Calculations on cubic caesium aluminate (CsAlO₂) (space group #227) with G0W0 with spin-orbit coupling yield a computed band gap of 7.5 eV.
Calculations on the (111) surface plane of orthorhombic vanadium monoarsenide (VAs) (space group #63) with DFT-r2SCAN yield a surface energy of 1.4 J/m².
Calculations on tetragonal LiAcN (space group #129) with r2SCAN+rVV10 yield a net magnetic moment of 0.0 μB per atom.
With DFT-HSE06, we obtain for tetragonal Ba₂ZnN₂ (space group #139) a formation energy of -0.4 eV per atom.
With DFT-r2SCAN, we obtain for cubic Mn₂RuSi (space group #216) a surface energy of the lowest termination of the easiest face of 1.77 J/m² and a work function of the lowest termination of the easiest face of 4.46 eV.
With DFT-r2SCAN, we obtain for Zr2Ge (space group I4/mcm) a formation energy of -0.8 eV per atom.
Calculations on monoclinic Er₃Zn₇Ga₄ (space group #12) with DFT-r2SCAN (remark: 4f moments left out) yield a net magnetic moment of 0.0 μB per atom.
With DFT-r2SCAN, we obtain for monoclinic sodium zinc orthosilicate (Na₂ZnSiO₄) (space group #7) a formation energy of -2.3 eV per atom.
With DFT-r2SCAN, we obtain for monoclinic BaYCl₅ (space group #15) a formation energy of -2.8 eV per atom.
With a hydrogen-like model (on r2SCAN's band mass), we obtain for interstitial Ag (Agᵢ) in cubic Ca₆Sn₂O (space group #225) (remark: a hydrogen-like estimate) a defect's donor level, below the conduction-band bottom of 0.00 eV and a defect's deepest level, from the nearer band edge of 0.00 eV.
Calculations on triclinic Sr₁₄Nb₆O₂₉ (space group #1) with DFT-HSE06 yield a computed least direct gap of 5.14 eV, a density of 4.88 g/cm³ and an energy above competing phases of 41 meV/atom.
Calculations on Pr5Pb2Bi2 (space group Cmce) with DFT-r2SCAN yield a shear modulus of 23 GPa and a Young's modulus of 60 GPa.